Calculated properties

RPBE ΔSCF on r2SCAN+rVV10 geometries gives an O atom (bonded to P, and to 2 Mo of the surface) of intact adsorbed BuPO3H2 on bare Mo(110) (coverage 0.65 per nm²) (remark: not checked against measurements) a core-level O 1s binding-energy shift (relative to O bonded to P in gaseous BuPO3H2, after adding the adsorbate-free surface's work function) of 0.15 eV.
RPBE//rev-vdW-DF2 gives RhCl(PF₃)₂ on the (100) surface of rhodium (remark: the same calculation in rev-vdW-DF2 missed its lab check; a bond is so stretched that an adsorbate may be little more than its pieces; some starts fell apart, so it may be short-lived) a ΔE_ads (negative for stable adsorption) of -2.10 eV and a formation energy relative to Rh(s), HCl(g), HF(g), PH₃(g) and H₂(g) of -4.22 eV.
rev-vdW-DF2 gives the reaction CH4* → CH3* + H* on Al/Co-terminated CoAl(110) precovered with 4.4 AlCl per nm² (0.91 nm² cell) (remark: this method missed its lab check on clean surfaces' barriers) an E_a of the reverse step, with the products adsorbed apart as the reference of 0.90 eV, an E_TS − E(gas-phase reactant) of 0.39 eV and a ΔE_TS relative to the clean surface (gas-phase reference for both) of -0.09 eV.
HSE06 on r2SCAN geometries predicts that an O atom (bonded to 4 In; 3.47 Å from the defect) at an O vacancy holding one H (charge +1; as H on metal; the missing O was bonded to 2 In and 2 Zn; nearest metals Zn at 1.7 Å, Zn at 1.8 Å, In at 2.5 Å, In at 2.7 Å and Zn at 3.6 Å) in amorphous In-Ga-Zn oxide (In:Ga:Zn = 3:1:1) (remark: such values missed their lab check; a learned potential made the glass) has a ¹⁷O quadrupole coupling constant (C_Q) of 3.91 MHz.
DFT-r2SCAN predicts that a Ga atom (bonded to 4 O; 3.85 Å from the defect) at interstitial H (charge -1; as a hydroxyl; nearest metals Ga at 2.4 Å, Ga at 2.5 Å, Ga at 2.7 Å, Ga at 3.3 Å and Ga at 3.3 Å) in Ga₂O₃ with an amorphous structure (remark: not checked against measurements; a learned potential made the glass; metals trap two of the electrons; includes a lasting rearrangement of the glass; without the cell's charged background, about 0.2 eV higher per unit of positive charge; with the core hole its sign may differ) has an initial-state ΔBE(Ga 1s) vs. the Ga mean in the defect-free film of -0.12 eV and a defect-induced initial-state shift in the Ga 1s binding energy of the same atom of 0.19 eV.
DFT-r2SCAN predicts that a Be-for-Si substitution complexed with a Sc-for-Si substitution in 4H-silicon carbide (most stable configuration of each charge state) (remark: not checked against measurements) has a relaxation volume at charge -2, Fermi level at the top of the valence band of 7.8 Å³, a trace of the relaxation volume tensor for q = -2, E_F at the CBM of 7.1 Å³, a dE_f/dε_∥ ((001) biaxial strain, tension positive, charge state -2, E_F = E_VBM) of -231 meV/%, a minimum ∂E_form/∂ε over orientations, uniaxial tension along [100] with lateral relaxation, charge state -2, Fermi level at E_v of -92 meV/% and a strain coefficient of the formation energy (tension positive) for uniaxial loading along [100] with free lateral relaxation, most positive over orientations, charge -2, Fermi level at E_V of -92 meV/%.
rev-vdW-DF2 gives solid Lu(C8H17N2)3 (C8H17N2 has SMILES CC[N-]C(C)=NC(C)(C)C) (molecular solid, space group: P21/c, formula units per primitive cell: 4, packing: hypothetical, from the Gd analog) a mean r(Lu–N) of 2.313 Å, a shortest intermolecular H···H distance of 2.05 Å, a shortest non-bonded C...H distance between molecules of 2.77 Å and a shortest non-bonded N...H distance between molecules of 2.82 Å.
r2SCAN+rVV10 gives a short-circuited Pt(111)/wurtzite Al₀.₆₇Sc₀.₃₃N(0001)/Pt(111) capacitor (8 cation planes thick, ordered alloy with zigzag chains of the rarer cation, fcc Pt strained to fit the film, abrupt single-domain model, with Ti in place of the metal of the electrode's first plane at its top interface, polarized away from the top interface, planes counted from the interface that the polarization points away from) (remark: not checked against measurements; an electrode reconstructed) a DOS(E_F) of cation plane 1 of 0.13 per eV per cation, a DOS(E_F) of cation plane 2 of 0.011 per eV per cation, a DOS(E_F) of cation plane 3 of 0.0015 per eV per cation, a DOS(E_F) of cation plane 4 of 0.00015 per eV per cation, a DOS(E_F) of cation plane 5 of 0.00023 per eV per cation and a DOS(E_F) of cation plane 6 of 0.00056 per eV per cation.
optB86b-vdW on r2SCAN geometries gives a Sc-for-Mo substitution in Mo₂C (dimolybdenum carbide) (space group Pbcn, No. 60) (chemical-potential range limited by precipitation of the pure elements or by vacancies forming spontaneously, without other compounds as competing phases) (remark: not checked against measurements) a defect formation energy of dissolved Sc, Mo-rich chemical potentials, bulk Sc reference of -0.95 eV and a defect formation energy of dissolved Sc, C-rich chemical potentials, bulk Sc reference of -1.23 eV.
r2SCAN+rVV10 gives the band of the Mo-Cl stretch of Cl bonded to Mo (the lower in wavenumber of 2 such; one mode per cell) at the reacting site after the step O-MoCl4* + H2O → O-MoCl3(OH)* + HCl (earlier: MoCl5 binds at O-H and loses Cl as HCl) on hydroxylated α-Al2O3(0001), with 15.3 bridging OH per nm² (1.4 nm² cell) (remark: such values missed their lab check in r2SCAN+rVV10; the product may have lower forms; less sure, as it couples to atoms that were held) a ν̃_harm of 308 1/cm and a harmonic band position after H → D exchange of 307 1/cm.
DFT-r2SCAN predicts that a P-for-Ge substitution complexed with a Ge monovacancy in α-quartz germania (space group P3₁21, No. 152) (charge -1, C1 symmetry, local vibrational mode: the 2nd highest of 6 found about its light atoms, mainly a stretch of O-P) (remark: further local modes may be missing; may lie within the host's longitudinal optical band) has a modal KE fraction (O neighbour, 1.56 Å from defect P) of 0.52, a mode kinetic energy fraction on the defect P of 0.14, a squared amplitude of the normalized mass-weighted eigenvector on an O atom close to the defect of 0.10 and a modal KE fraction (O neighbour, 1.46 Å from defect P) of 0.04.
G0W0@ωB97X-D3(BJ)//ωB97X-D3(BJ) predicts that gaseous HfCp2H (name: bis(cyclopentadienyl)hydridohafnium) (remark: not checked against measurements) has an IE of occupied level 7, numbered from the top with degenerate levels merged of 13.8 eV, an IE of occupied level 8, numbered from the top with degenerate levels merged of 13.9 eV, an IE of occupied level 9, numbered from the top with degenerate levels merged of 17.6 eV, an IE of occupied level 10, numbered from the top with degenerate levels merged of 18.1 eV, an IE of occupied level 11, numbered from the top with degenerate levels merged of 22.6 eV and an IE of occupied level 12, numbered from the top with degenerate levels merged of 26.9 eV.
DFT-HSE06 predicts that interstitial hydrogen near the interfaces of SiO₂ on the polar basal faces of 4H-SiC (C-face (000-1) 4H-SiC/a-SiO₂ interface 2, 3.1 Å on the SiO₂ side, bonded to 1 O in the +1 state and to 1 O in the -1 state) (remark: one site in one model; its rebonding leaves an atom further out short of a bond; the H stays a proton, with its electrons on the stack's own atoms) has a net spin moment of the cell at charge 0 of 1 Bohr magnetons, a length of the shortest bond formed by the H atom, with O, charge state 0 of 0.958 Å, an IAO charge of the H atom, charge state 0 of 0.40 e and a highest Hirshfeld atomic spin density, on C, q = 0 of 0.58 Bohr magnetons.
PBEsol on HSE06 geometries gives a Zr-for-Al substitution in AlN (aluminum nitride) (charge 0, spin 1/2, about Cs symmetry, nucleus: Al with 4 N at 1.87 to 1.92 Å, 2.95 Å from the atom with the most spin, mean of 2 alike) a ²⁷Al quadrupolar coupling constant of -4.09 MHz and a Voronoi atomic spin population ρ of 0.023 electrons.
DFT-r2SCAN predicts that F trapped at a vacancy of Si in VSi2 (space group P6222) (F next to 2 V and 4 Si) has a d_min(F-V) of 2.08 Å, a d_min(F-Si) of 2.50 Å and a d(F–V_Si) with the vacancy at the nearest ideal Si site of 0.54 Å.
HSE06-D3(BJ)//r2SCAN+rVV10 gives the reaction Zr* + F* + HI(g) → ZrI* + HF(g) at a top Zr atom (originally bonded to 6 F; already out on the surface, 6.4 Å from its lattice site) on fluorinated m-ZrO₂(-111), F areal density 18.0 × 10¹⁴ cm⁻² (1.33 nm² cell of a rebuilt version of the surface) (remark: not checked against measurements; the surface has many rebuilt forms, and lower ones may exist; the surface is metastable, as it has a lower form) a reaction energy ΔE for taking up the ligand of 0.17 eV.
RPBE//rev-vdW-DF2 predicts that RuO₄(ad) → RuO₃(ad) + O(ad) on RuSi(110) (CsCl prototype, Ru/Si-terminated) with Ru precoverage 16.5 nm⁻² (supercell area of 0.97 nm²) (remark: the surface itself rearranges; it may split as it lands; the program warned about an electronic state) has an E_a from the adsorbed reactant of 0.05 eV.
r2SCAN+rVV10 gives Al-doped ferroelectric orthorhombic ZrO₂ (Pca2_1) with 12.5% of the cations substituted, the dopants clustered on neighboring sites and charge-compensating vacancies on 3.12% of the O sites (fully relaxed Zr₂₈Al₄O₆₂ supercell) (remark: not checked against measurements; uncertain, as one strain is very soft) a bulk modulus (Voigt–Reuss–Hill average) of 155 GPa and a Hill-averaged shear modulus of 79 GPa.
PBEsol on rescaled r2SCAN geometries predicts that a free-standing (001) nanofilm (thickness 2.34 nm) of TaAs (tantalum arsenide) (space group I4₁md, No. 109) (asymmetric slab of 16 atomic layers, Ta-terminated top surface, 300 K, transport along the higher-conductivity in-plane <100> direction) (remark: not checked against measurements; a lower magnetic state may have been missed; the relaxation wasn't fully converged) has a ballistic electrical conductance per unit width with a rigid -0.2 eV shift of the Fermi level of 11.3 G₀/nm, a ballistic electrical conductance per unit width with a rigid -0.1 eV shift of the Fermi level of 10.7 G₀/nm, a ballistic electrical conductance per unit width with a rigid +0.1 eV shift of the Fermi level of 6.88 G₀/nm and a ballistic electrical conductance per unit width with a rigid +0.2 eV shift of the Fermi level of 6.01 G₀/nm.
r2SCAN+rVV10 predicts that a single Pd adatom on bare InP(110) has a distance to the closest P atom at the transition state for the easiest surface hop of 2.45 Å, an adatom height at the transition state of the easiest hop, relative to the clean surface's outermost atom of -0.30 Å, a Bader partial charge at the lowest-barrier hop's transition state of -0.20 e and a magnitude of the adatom's Hirshfeld magnetic moment (spin only) at the easiest hop's transition state of 0.00 Bohr magnetons.
r2SCAN with a full core hole gives the mean spectrum of 64 random O atoms in amorphous phase of InGaZnO₄ (270 K/ps quench) (no defects, spectrum broadened by 1 eV and calibrated in energy to the experimental ZnO peak) (remark: not checked against measurements; a learned potential made the glass) a cross-section at the top of the only O K-edge NEXAFS peak of 0.94 Mb.
DFT-r2SCAN gives Si (silicon) (space group P6₃/mmc, No. 194) (hexagonal-diamond structure, in shear on (0001) along [1-100], other stresses relaxed) a shear-induced dilatation at 21% shear strain of -1.4 %, a shear-induced dilatation at 24.5% shear strain of -2.0 %, a shear-induced dilatation at 28% shear strain of -2.8 %, a shear-induced dilatation at 31.5% shear strain of -3.6 % and a shear-induced dilatation at 35% shear strain of -4.7 %.
r2SCAN+rVV10//rev-vdW-DF2 gives the reaction Al(acac)Cl* → Al(acac)* + Cl* on Al-terminated Ni2Al3(10-11) (acac: acetylacetonate) (remark: the same calculation in rev-vdW-DF2 missed its lab check; the saddle has no imaginary mode on a rigid slab) an E_a from the adsorbed reactant of 0.67 eV.
r2SCAN on HSE06 geometries predicts that a F-for-O substitution complexed with a N-for-O substitution in A-type lanthana (charge -1, spin 1/2, on the O site with 6 La at a mean 2.73 Å and the O site with 4 La at a mean 2.39 Å, about Cs symmetry, nucleus: La with 6 O at 2.37 to 2.97 Å and 1 N at 2.40 Å, 3.82 Å from the atom with the most spin) (remark: hardly checked against measurements for such a metal; this charge is never the stable one; the defect's images may have set the spin's place; the orbital term is left out, and may be large; the isotropic part lacks core polarization) has an isotropic part of the ¹³⁹La hyperfine tensor of 0.41 MHz and an anisotropic HF constant b of ¹³⁹La (defined by A∥ = a + 2b) of 5.28 MHz.